Calculated properties

α-cristobalite SiO2(101) surface with 2.4 OSi(CH3)3 and 2.4 OH groups per nm², C atom (in a molecule with no bond to the surface; bonded to H and 2 C; one of 5 alike) of intact adsorbed benzaldehyde, at a coverage of 0.61/nm² by PBEsol ΔSCF on r²SCAN+rVV10 geometries (remark: its lab check passed, but had no case like this; one of several forms of this termination; at best metastable, as a reacted form is lower) → C 1s core ionization energy (relative to the vacuum level of the surface with no adsorbate, calibrated using one experimental peak) 290.28 eV
SiHCl3(ads) → SiCl3(ads) + H(ads) on NbSi2(10-12) (Si termination, Si precoverage 13.7 nm⁻²), slab cell with a surface area of 1.53 nm² by optB88-vdW//rev-vdW-DF2 (remark: the same calculation in rev-vdW-DF2 missed its lab check on clean surfaces' barriers; the layer has a lower arrangement that the search missed; the surface itself rearranges) → forward activation barrier from the adsorbed reactant 0.66 eV, energy of the activated complex relative to the reactant in the gas phase 0.05 eV